Computed values

According to DFT (r2SCAN), Zn2PaPuO8 [#65] has a magnetic moment of 0.08 μB/atom. According to DFT (r2SCAN), La8Co2C [C2/m] has a magnetic moment of 0.06 μB/atom.